First-principles data

Formula, Space group, Case, Functional, Result
AlB2-type chromium diboride, P6/mmm, -, PBEsol, net spin moment 0.23 μB per atom
Sn₃Se₂Te(112̄0) slab, P3̄m1, 4.4-Å-thick slab, r2SCAN, calculated smallest direct gap 1.485 eV
ordered TiNCl₀.₅Br₀.₅, Pmm2, -, PBE+D3(BJ), bulk modulus B0 47 GPa
ordered Cs₁.₅K₀.₅PO₃F, Pmn2₁, -, r2SCAN, atomic volume 19.6 A^3/atom